Calculated properties

* NaNbS$_{2}$ (space group P6$_{3}$/mmc), (10-10) in-plane biaxial strain of -3.6%: PET-MAD-S 1.6 (machine-learned potential) E$_{strained}$ − E$_{unstrained}$ 24.73 meV per atom, average in-plane stress (tensile positive) -6.613 GPa
* BiCoO$_{2}$S (space group P4mm): AM05 (remark: doubtful) DOS near E$_{F}$ (about ±0.2 eV) 0.769 states/eV per atom
* Mg2AsBr (space group R3m), at 8 GPa: DFT-r2SCAN (remark: without LO-TO splitting) highest-frequency Γ mode without LO–TO splitting 387 cm⁻¹
* In6TeSSe4, sheet, +0.8% uniaxial strain in its plane, at right angles to a shortest lattice vector: HSE06@PBE (remark: doubtful) ionization potential (IP) 6.24 eV